First-principles data

r²SCAN run on BiO2 (bismuth oxide) (C2/c) finished: shear modulus = 46 GPa, modulus of elasticity = 115 GPa
r²SCAN run on TaNb2N3 (tantalum niobium nitride) (P63/mmc) finished: formation energy per atom = -1.33 eV atom⁻¹
r²SCAN run on W-Co-Zn compound WCo2Zn (Fm-3m) finished: K_0 = 238 GPa
r²SCAN run on CaAgSF (Pccm) finished: crystal density = 4.78 g/cm3, decomposition energy (negative if stable) = 21 meV/atom, atomization energy per atom = 4.42 eV atom⁻¹
r²SCAN run on CsZr2(AsO4)3 (P213) finished: shear modulus = 43 GPa, modulus of elasticity = 107 GPa
HSEsol run on Pb7PdAl16Se16S16 (P2) finished: computed band gap = 1.90 eV
r²SCAN+rVV10 run on CsCa2Cl5 (cesium calcium chloride) (P-1), (1-11) facet finished: surface energy per unit area = 0.23 J/m2
TASK run on c-BN finished: computed smallest vertical gap minus fundamental gap at the TASK level = 4.91 eV